Calculated properties

bare, unpassivated (110) RuAl, surface Ru atom (bonded to 6 Al and 4 Ru, and to Cl and Ga of the adsorbate; 0.2 Å above the adsorbate-free surface's top heavy atom) beside reacted GaCl3 (split into ClGa (on Ru) and 2 × Cl (on Al and Ru)), surface coverage 1.00 nm⁻²; r2SCAN+rVV10 (remark: other products may be lower); shortest bond length Ru-Al 2.57 Å; longest bond length Ru-Al 2.70 Å; shortest bond length Ru-Ru 2.88 Å; longest bond length Ru-Ru 3.13 Å; bond length Ru-Cl (to the adsorbate) 2.47 Å; bond length Ru-Ga (to the adsorbate) 2.51 Å